First-principles data

According to DFT-r2SCAN, tetragonal Bi₂YO₄I [P4/mmm] has an electron occupation of the 2p subshell per oxygen atom of 5.0, a centroid of the occupied O 2p PDOS (E_VBM = 0) of -2.74 eV, an electron occupation of the 5p subshell per iodine atom of 5.5 and a centroid of the occupied I 5p PDOS (E_VBM = 0) of -1.50 eV.

According to r2SCAN shifted to the HSE06 gap, hexagonal InLuO₃ [P6₃cm] has a lowest photon energy with direct absorption coefficient α_dir ≥ 1 μm⁻¹ of 3.62 eV, a computed energy difference ΔE (absorption onset minus band gap) of 0.28 eV, a lowest photon energy with direct absorption coefficient α_dir ≥ 10 μm⁻¹ of 4.45 eV, a coefficient of direct absorption for 589 nm light of 0.00 per μm and a maximum theoretical PV efficiency for a 0.5-micrometer-thick absorber (direct absorption only) of 0.8 %.

At the r2SCAN+rVV10 level, Sn-119 Mossbauer data on trigonal SnIBr [P3m1] shows a Sn IS vs. CaSnO₃ or SnO₂ of 4.15 mm/s, an electric quadrupole splitting at the tin nucleus of -0.08 mm/s, a principal component of the electric field gradient at the tin site of 0.94 ×10²¹ V/m² and a Sn quadrupolar asymmetry parameter ηQ of 0.00.

According to DFT-r2SCAN, rhombohedral Cu₂Ni₇La₃ [R-3m] has a stiffness coefficient c11 of 173 GPa, a stiffness coefficient c12 of 104 GPa, a stiffness coefficient c13 of 84.9 GPa, a stiffness coefficient c33 of 184 GPa, a stiffness coefficient c44 of 31.2 GPa and a stiffness coefficient c14 of 5.8 GPa.

At the r2SCAN shifted to the HSE06 gap level, HgP2 [P21/c] shows a refractive index for 589 nm light polarised parallel to the c-axis of 3.31, a b-axis refractive index at 589 nm of 3.81 and a refractive index at 589 nm normal to the bc plane of 4.04.

According to DFT-r2SCAN, ZrPd2Al5 [I4/mmm] has a g(EF) of 0.18 per eV per atom.

At the r2SCAN+U level, orthorhombic V₂O₃F [Cmcm] shows a formation energy of -2.67 eV/atom.

At the DFT-r2SCAN level, tetragonal SnSc₂YB [P4/mmm] shows an absorptance averaged over the solar spectrum in the opaque limit of 52 %, a daylight transmittance of a 10 nm film of 25 %, a hyperbolic bandwidth of 0.00 eV and a mean imaginary part of the interband dielectric function from 800 to 2500 nm of 17.

According to DFT-r2SCAN, tetragonal Pd₇HfGe₂ [I4/mmm] has an electron occupation of the 4p subshell per germanium atom of 2.8 and a band center ε_4p − EF of occupied Ge states of -4.27 eV.

At the DFT-r2SCAN level, orthorhombic IrRuFeW [Pmmm] shows a shortest Fe–Ir bond length of 2.65 Å and a shortest W–Ru bond length of 2.65 Å.

According to DFT-r2SCAN, hexagonal Bi₂FeZr₆ [P-62m] has a magnitude of the Fe spin magnetic moment with spin-orbit coupling of 2.08 Bohr magnetons.

According to DFT-r2SCAN, tetragonal AgCuMg₆ [I4/mmm] has a mean Bader atomic volume of magnesium of 14.4 Å^3, a mean Bader atomic volume of copper of 31.7 Å^3 and a mean Bader atomic volume of silver of 37.9 Å^3.